First-principles data

We ran r2SCAN+rVV10 on tetragonal YSbTe (I4/mmm, tetragonal) and found that its C11 is 122 GPa, its C12 is 63.5 GPa, its C13 is 29.7 GPa, its C33 is 118 GPa, its C44 is 29.4 GPa and its C66 is 68.6 GPa.
We ran DFT (r2SCAN) on tetragonal Cu$_2$MgSiS$_4$ (I$\bar{4}$2m, tetragonal) and found that its E(VB) − E(VB−1) is 0.00 eV.
We ran r2SCAN+rVV10 on C6H12O12·2H2O (P-1) and found that its average Bader charge of C is 1.10 e, its average Bader charge of H is 0.64 e and its average Bader charge of O is -1.20 e.
When orthorhombic Ca$_2$LaGa$_3$ (Cmmm, orthorhombic) is calculated with DFT (r2SCAN), the optical reflectivity R at 450 nm is 59 %, the optical reflectivity R at 550 nm is 63 %, the optical reflectivity R at 633 nm is 62 % and the optical reflectivity R at 650 nm is 61 %.
When trigonal NaTlPaCl$_6$ (P$\bar{3}$1c, trigonal) is calculated with r2SCAN+rVV10 shifted to the HSE06 gap, the refractive index extrapolated to infinite wavelength is 1.70, the electronic contribution to the dielectric constant is 2.88, the refractive index at 589 nm is 1.72, the static electronic birefringence is 0.006, the Δn at 589 nm is 0.006 and the Abbe number V$_d$ is 40.
When monoclinic ScNi$_8$P$_2$ (C2/m, monoclinic) is calculated with DFT (r2SCAN), the C46 is -5.0 GPa.
When orthorhombic LaVAs$_3$ (Pbcm, orthorhombic) is calculated with DFT (r2SCAN), the principal component of the electric field gradient at the lanthanum site is -6.23 ×10²¹ V/m², the EFG asymmetry parameter η at the La site is 0.38, the La quadrupolar coupling magnitude is 31.0 MHz, the La NQR frequency ν$_{NQR}$ (highest line) is 6.55 MHz, the principal component of the electric field gradient at the vanadium site is -1.87 ×10²¹ V/m² and the EFG asymmetry parameter η at the V site is 0.01.
When monoclinic K$_3$OsO$_4$(OH)$_2$ (P2$_1$/m, monoclinic) is calculated with DFT (r2SCAN), the NN O–H separation is 0.97 Å, the NN Os–O separation is 1.77 Å and the NN K–O separation is 2.63 Å.
When LiFeSi$_2$O$_6$ pyroxene (C2/c, monoclinic) is calculated with r2SCAN+U, the principal component of the electric field gradient at the silicon site is -2.19 ×10²¹ V/m² and the EFG asymmetry parameter η at the Si site is 0.35.
When tetragonal Cs$_2$ThIBr$_5$ (I4mm, tetragonal) is calculated with r2SCAN+rVV10, the principal component of the electric field gradient at the cesium site is -1.56 ×10²¹ V/m², the EFG asymmetry parameter η at the Cs site is 0.08, the Cs quadrupolar coupling magnitude is 0.130 MHz, the Cs NQR frequency ν$_{NQR}$ (highest line) is 0.028 MHz, the principal component of the electric field gradient at the thorium site is 6.91 ×10²¹ V/m² and the EFG asymmetry parameter η at the Th site is 0.00.
When orthorhombic La$_4$GeAsN (Cmcm, orthorhombic) is calculated with r2SCAN+rVV10, the NN La–N separation is 2.44 Å, the NN La–As separation is 3.07 Å and the NN La–Ge separation is 3.09 Å.
We ran DFT (r2SCAN) on monoclinic Cu$_2$Au$_4$Zn$_5$ (P2/m, monoclinic) and found that its incompressibility is 126 GPa.